Relaxed structures from a DFT study of W on Y's site in YAl3N4 (Cm)

They can include metastable forms and reference structures, such as a clean host or a free molecule. Learned potentials proposed many of the starting structures, and made any amorphous part.

A periodic cell (Al27N36WY8, charge +1, net moment 2 μB), relaxed in DD-RSH-CAM:
72
Lattice="0 -9.8123 0 9.1326 0 5.0285 -8.6343 -4.9061 5.0669" pbc="T T T"
Y 0.023 -6.629 0.022
Y 0.023 -3.181 0.022
N 0.137 -8.43 1.281
N 0.143 -4.905 1.279
N 0.136 -1.382 1.283
Al 1.86 -8.238 2.077
Al 1.835 -4.904 2.063
Al 1.859 -1.57 2.077
Al -1.344 -11.39 2.443
Al -1.344 -8.237 2.442
Al -1.326 -4.907 2.407
N -1.185 -6.569 3.376
N 4.714 -4.907 3.423
N -1.186 -3.246 3.376
N -1.237 -9.813 3.483
N 4.76 -8.195 3.456
N 4.759 -1.62 3.456
N 1.302 -8.186 3.931
N 1.29 -4.903 3.931
N 1.301 -1.621 3.932
N -4.646 -9.809 3.971
N -4.647 -6.52 3.985
N -4.647 -3.286 3.984
Al 0.417 -6.548 4.42
Al 0.416 -3.259 4.421
Al -5.534 -11.448 4.48
Al 0.394 -9.81 4.474
Al -5.534 -8.172 4.481
Al 6.353 -8.137 4.481
Al -5.516 -4.903 4.547
Al 6.337 -4.904 4.451
Al 6.353 -1.671 4.481
Y 3.227 -8.168 5.042
Y -2.676 -6.536 5.025
Y 3.211 -4.907 5.034
Y -2.677 -3.278 5.025
Y 3.227 -1.643 5.043
Y -2.73 -9.812 5.08
N -2.571 -11.474 6.39
N 3.336 -9.812 6.374
N -2.571 -8.152 6.39
N 3.323 -6.525 6.409
N -2.523 -4.907 6.4
N 3.323 -3.287 6.408
N -5.854 -11.472 6.524
N 0.093 -9.811 6.51
N 6.016 -8.178 6.497
N -5.855 -8.147 6.525
N 0.113 -6.546 6.492
N 6.009 -4.904 6.5
N 0.114 -3.263 6.492
N 6.016 -1.632 6.497
N -5.757 -4.904 6.55
Al -0.866 -11.442 7.14
Al 5.036 -9.811 7.128
Al -0.866 -8.181 7.14
Al 5.042 -6.525 7.134
Al -0.806 -4.904 7.076
Al 5.042 -3.284 7.134
Al 1.843 -13.037 7.498
Al -4.035 -11.467 7.516
Al 1.863 -9.813 7.501
Al -4.035 -8.161 7.515
Al 1.842 -6.589 7.498
Al -4.002 -4.908 7.516
N 1.982 -11.437 8.493
N 1.982 -8.19 8.493
N 1.865 -4.906 8.595
N -1.398 -11.436 9.018
N -1.398 -8.184 9.018
N -1.27 -4.903 9.054
W 0.47 -4.907 9.957
